PBEsol ΔSCF on r2SCAN+rVV10 geometries run on pristine (-111) facet of m-HfO2, O atom (in C2F3O2; bonded to C, and to Hf of the surface; one of 2 alike) of reacted CF3COOH (split into C2F3O2 (on Hf) and H (on O)), coverage 0.76 per nm² (remark: its lab check passed, but had no case like this; other products may be lower) finished: O 1s BE (vs. E_vac of the adsorbate-free surface, one-point calibration to experiment) = 537.72 eV, O 1s relative binding energy (substrate line set to zero) = 2.06 eV
HSE06 ΔSCF on r2SCAN+rVV10 geometries run on OH-terminated amorphous SiO2 (4.1 OH nm⁻²), surface O atom (bonded to Si, and to Si of the adsorbate; 0.4 Å below the adsorbate-free surface's top heavy atom) beside the adsorbed product of the step O-Si(OMe)3* + H2O → O-Si(OH)(OMe)2* + MeOH (earlier: Si(OMe)4 binds at O-H and loses OMe as MeOH), coverage 0.69 per nm² (remark: its lab check passed, but had no case like this; one small patch, and a learned potential made the glass; the surface is metastable, as it has a lower form; the product may have lower forms) finished: O 1s BE (vs. E_vac of the adsorbate-free surface, one-point calibration to experiment) = 538.01 eV, O 1s relative binding energy (substrate line set to zero) = -0.16 eV
PBEsol ΔSCF on r2SCAN+rVV10 geometries run on hydroxylated hexagonal (wurtzite) ZnO(10-10) with terminal OH at 3.0, bridging OH at 3.0 and H2O at 3.0 per nm², surface O atom (bonded to H and Zn, and to Hf of the adsorbate; accepting an H bond from O; 0.1 Å above the adsorbate-free surface's top heavy atom) beside the adsorbed product of the step O-H* + Hf(NEtMe)4 → O-Hf(NEtMe)3* + HNEtMe, coverage 0.75 per nm² (remark: its lab check passed, but had no case like this; the product may have lower forms) finished: O 1s BE (vs. E_vac of the adsorbate-free surface, one-point calibration to experiment) = 536.41 eV, O 1s relative binding energy (substrate line set to zero) = 1.36 eV
HSE06 ΔSCF on r2SCAN+rVV10 geometries run on hydroxylated (-111) surface of monoclinic ZrO2 with 4.5 bridging OH groups per nm², O atom (bonded to O and 3 Zr of the surface) of adsorbed atomic O, coverage 0.75 per nm² (remark: its lab check passed, but had no case like this; a bond of the surface opens; less sure, as electrons probably drifted into a level that the hole pulls down) finished: O 1s BE (vs. E_vac of the adsorbate-free surface, one-point calibration to experiment) = 537.00 eV, O 1s relative binding energy (substrate line set to zero) = 2.37 eV